{"formula": "hydroxylated β-Ga2O3(010), with 5.8 terminal OH and 5.8 bridging OH per nm²", "case": "reaction O-Ga(NMe2)2* + H2O → O-Ga(NMe2)(OH)* + HNMe2 (co-reactant's ligand exchange; following O-H* + Ga(NMe2)3 → O-Ga(NMe2)2* + HNMe2; the grafted Ga is bonded to one O and one OH of the surface), 1.37 nm² cell", "xc": "r2SCAN+rVV10", "remark": "the saddle covers only a later part of the step", "d(Ga–O) at the TS (bond formed) [Å]": 1.84, "d(H–O) at the TS (bond formed) [Å]": 0.96, "d(H–N) at the TS (bond formed) [Å]": 1.41, "TS bond length of the shorter of the two O–H bonds that are cleaved [Å]": 1.17, "TS bond length of the longer of the two O–H bonds that are cleaved [Å]": 2.84, "R(Ga-N) in the transition-state geometry, bond broken [Å]": 1.96}
{"formula": "α-aluminum(III) oxide", "sg": "R-3c", "case": "hafnium–silicon complex (HfAl–SiAl), charge -1, spin 1/2, about C3 symmetry, nucleus: Al with 6 O at 1.85 to 1.98 Å, 4.69 Å from the atom with the most spin, mean of 3 alike", "xc": "PBEsol on HSE06 geometries", "remark": "this charge is never the stable one; the isotropic part lacks core polarization", "isotropic ²⁷Al HFCC [MHz]": 13.9, "²⁷Al anisotropic hyperfine constant b (A∥ = a + 2b) [MHz]": 0.47}
{"formula": "ZnO (zinc monoxide)", "case": "zinc-site vanadium, N↑ − N↓ equivalent to 1 μB at q = +2 and 2 μB at q = +1", "xc": "r²SCAN", "remark": "such barriers missed their lab check, and real ones can be far lower", "classical barrier for hole capture at charge state +1 (configuration-coordinate diagram) [eV]": 0.00}
{"formula": "AlN (aluminium nitride)", "case": "beryllium–silicon complex (BeAl–SiAl), global-minimum configuration found for each charge state", "xc": "r²SCAN", "remark": "not checked against measurements", "lowest principal elastic dipole moment at charge 0 (positive sign: defect expands the lattice) [eV]": -10.9, "median of the three elastic dipole tensor eigenvalues for the defect with charge 0 (positive when the crystal tends to expand) [eV]": -9.9, "largest eigenvalue of the defect force-dipole tensor at charge 0 (positive when the defect expands the lattice) [eV]": -9.1}
{"formula": "OH on fluorinated MgO(111) with bridging F at a surface density of 13.1 nm⁻²", "case": "adsorbed without dissociation, 1.09/nm²", "xc": "r2SCAN+rVV10", "remark": "not checked against measurements", "adsorption energy (negative if bound) [eV]": -0.13}
{"formula": "cubic yttrium sesquioxide", "case": "aluminum–vacancy complex (AlY–VO), defect charge +2, C1 point symmetry", "xc": "r²SCAN", "remark": "the structure may be metastable in r2SCAN", "average Al–O bond length over 4 bonds to the defect Al [Å]": 1.834, "total spin magnetic moment [Bohr magnetons]": 0}
{"formula": "La/Ta co-substituted Pca2₁ Hf0.5Zr0.5O2 (La on 6.25% of cation sites, Ta on 6.25% of cation sites)", "case": "uniform cation-plane-crossing switching path through Pbcm (oxygen crosses), (001) film, ε_biax = -2%, one quasirandom Hf14Zr14La2Ta2O64 cell", "xc": "HSE06 on r2SCAN+rVV10 geometries", "calculated bandgap energy (at the transition state) [eV]": 5.1}
{"formula": "bare GaN(10-10)", "case": "band of the Mo-O stretch of O bonded to Mo (one mode per cell) at the reacting site after the step MoO2Cl2 → MoO2Cl* + Cl*, simulation cell of 1.0 nm²", "xc": "PBEsol", "remark": "not checked against measurements; the product may have lower forms", "infrared band strength per cell for out-of-plane polarisation [km/mol]": 40}